{"formula": "perovskite SrHfO₃ with 1 Bi and 1 Na both substituting for Sr per 8 formula units", "case": "lowest-energy config. found, stress = 0, SG P1, pseudocubic a ≤ b ≤ c", "xc": "PBEsol on r²SCAN+rVV10 geometries", "remark": "not checked against measurements; functionals give different space groups", "a-axis Born effective charge averaged over the Na atoms [e]": 1.27, "avg. Na Born effective charge (BEC, bb component) [e]": 1.16, "mean cc component of the Born effective charge tensor of Na [e]": 1.18, "a-axis Born effective charge averaged over the Hf atoms [e]": 5.74, "avg. Hf Born effective charge (BEC, bb component) [e]": 5.65, "mean cc component of the Born effective charge tensor of Hf [e]": 5.62}